Calculated properties

Q: What does DFT (PBEsol) give for a (100)-oriented film of Zn2Ge3O8 (~10 Å thick, indexed on the ordered crystal's axes, outermost Zn replaced by Mg)?
A: The average nearest-neighbor distance ⟨dNN⟩ is 1.887 Å, the height difference Δz between the highest and lowest atoms is 7.748 Å and the nearest-neighbour distance from a substitution site to the rest of the slab is 1.863 Å.

Q: What does r2SCAN meta-GGA give for the (11-20) surface of TmPtP (space group P-6m2) (4.1 Å film)?
A: The vacuum work function is 4.12 eV.